{"formula": "acetic acid adsorbed on Si(110), with one H on each top Si atom", "case": "coverage 0.80 per nm², reacted: C2H5O2 (with H from the surface, on Si)", "xc": "r2SCAN+rVV10", "remark": "not checked against measurements; other products may be lower", "reactive adsorption energy from the gas (negative if exothermic) [eV]": -1.05}
{"formula": "dissociation of gaseous In(OAc) into In and OAc", "xc": "CCSD(T)//ωB97X-D3(BJ)", "remark": "not checked against measurements", "bond dissociation energy at 0 K [eV]": 4.44}
{"formula": "wurtzite AlN", "sg": "P63mc", "case": "Li_{Al}–H_{i} center, charge 0, Cs but nearly C3v symmetry, atom: the defect's H, with 1 N and 1 Li as neighbours", "xc": "DFT (r2SCAN)", "bond angle N-H-Li [degrees]": 175, "distance H···N (to the nearest acceptor that the N-H faces) [Å]": 2.53, "distance N···N (to the nearest acceptor that the N-H faces) [Å]": 3.31, "angle N-H···N (to the nearest acceptor that the N-H faces) [degrees]": 134}
{"formula": "gas-phase ligand-exchange reaction Ir(CH2CHCH2)(CO)3 + Al(CH3)3 → Ir(CH3)(CO)3 + Al(CH2CHCH2)(CH3)2", "xc": "PBE0-D3(BJ)//ωB97X-D3(BJ)", "remark": "not checked against measurements", "reaction enthalpy at 298 K [kJ/mol]": 46.5}
{"formula": "pair of neutral B and Tl atoms in vacuum", "case": "pair potential normalized to the Coulomb repulsion of the bare nuclei, lowest electronic state obtained", "xc": "scalar-relativistic r2SCAN", "remark": "not checked against measurements", "screening function (0.2 Å apart)": 0.221, "screening function (0.25 Å apart)": 0.171, "screening function (0.3 Å apart)": 0.135, "screening function (0.35 Å apart)": 0.107, "screening function (0.4 Å apart)": 0.0861, "screening function (0.45 Å apart)": 0.0700}
{"formula": "GeH3⁻ + TaCl4 fragmentation channel in DEA to gaseous Ta(GeH3)Cl4", "xc": "B2GP-PLYP-D3(BJ)//ωB97X-D3(BJ)", "remark": "not checked against measurements", "thermochemical threshold energy at 0 K [eV]": 0.51}
{"formula": "decomposition of adsorbed CHCHCC to adsorbed CHCC and adsorbed CH on the Cu(111) surface", "xc": "optB88-vdW//rev-vdW-DF2", "remark": "the same calculation in rev-vdW-DF2 missed its lab check", "activation barrier from the adsorbed reactant [eV]": 1.97}
{"formula": "amorphous In-Ga oxide (In:Ga = 1:5)", "case": "17 O atoms (those within 4 Å of the defect) at an O vacancy holding two H (charge 0; as two H on metals; the missing O was bonded to 1 In and 3 Ga; nearest metals Ga at 2.1 Å, Ga at 2.1 Å, In at 2.3 Å, Ga at 2.8 Å and In at 3.5 Å)", "xc": "DFT (r2SCAN)", "remark": "not checked against measurements; a learned potential made the glass", "mean initial-state O 1s binding-energy shift (relative to the same atoms without the defect) [eV]": -0.12}
{"formula": "amorphous HfO2 surface bearing 6.7 OH groups per nm²", "case": "reaction O-H* + SiH3Me → O-SiH2Me* + H2 (SiH3Me = methylsilane), at a gas pressure of 10 Pa, in a 1.19 nm² simulation cell", "xc": "transition-state theory on r2SCAN+rVV10", "remark": "not checked against measurements; one patch of a glass that a learned potential made; other bonds change too", "log10 of the prefactor of desorption of the gaseous product in s⁻¹ (250 °C)": 12.8, "log10 of the rate constant of desorption of the gaseous product in s⁻¹ (250 °C)": 12.9}
{"formula": "TiC", "sg": "Fm-3m", "case": "Ni on C's site", "xc": "optB86b-vdW on r2SCAN geometries", "remark": "not checked against measurements", "solution energy (against bulk Ni and diamond) [eV]": 3.42}
{"formula": "clean Ga-adatom GaN(000-1)-(2×2) surface", "case": "reaction C3H8(g) → CH(CH3)2* + H* (dissociative adsorption; CH(CH3)2 goes to the Ga adatom and H to the N rest atom) at an adatom and the nearest rest atom (bare Ga and bare N), 1.05 nm² surface cell", "xc": "transition-state theory on RPBE//r2SCAN+rVV10", "remark": "r2SCAN+rVV10 missed its lab check on barriers", "log10 of the rate of crossing the barrier in s⁻¹ (from the gas at 1 Torr, per free site, 700 °C)": -5.7, "log10 of the rate of crossing the barrier in s⁻¹ (from the gas at 1 Torr, per free site, 900 °C)": -4.3, "log10 of the rate of crossing the barrier in s⁻¹ (from the gas at 1 Torr, per free site, 1100 °C)": -3.3}
{"formula": "β-Ga2O3", "case": "In_{Ga}–V_{O} center, charge 0, O position with CN 3 and d(O–Ga) = 1.84–1.94 Å, plus Ga position with CN 4 and d(Ga–O) = 1.84–1.87 Å", "xc": "DFT (r2SCAN)", "Bader charge of Ga (one atom 2.1 Å from the defect's centre) [e]": 1.40, "Bader charge of O (mean over 3 atoms 2.5 Å from the defect's centre) [e]": -1.29, "Bader charge of Ga (one atom 2.6 Å from the defect's centre) [e]": 1.87, "Bader charge of O (mean over 2 atoms 2.8 Å from the defect's centre) [e]": -1.31, "Bader charge of O (one atom 3.0 Å from the defect's centre) [e]": -1.31, "Bader charge of O (mean over 3 atoms 3.1 Å from the defect's centre) [e]": -1.30}